Crystal & Symmetry & Theory & Remark & Formation energy [eV/atom] \\
\hline
Cs2K2Sb2Zn & R-3m & SevenNet-0 (machine-learned potential) & - & -0.43 \\
ordered Si3.5Ge1.5C2 & R3 & hybrid DFT (HSE06) & - & 0.16 \\
Au2Cs3I & P4/mmm & DFT (LDA) & doubtful: it includes the strain energy of another functional's geometry & -0.76 \\
In2HfSiO7 & Cm & SevenNet-l3i5+D3(BJ) (machine-learned potential) & - & -2.43 \\
HfSeTe & Pm & r2SCAN+rVV10+SOC & doubtful: it includes the strain energy of another functional's geometry & -1.25 \\
Ni6W7 & R-3m & DFT-PBEsol & - & -0.03 \\
Al6AuHf2Ni2Pt3Zr4 & Cm & DFT-PBEsol & - & -0.86 \\
ullmannite-type BiIrSe & - & DFT (r2SCAN) & - & -0.32 \\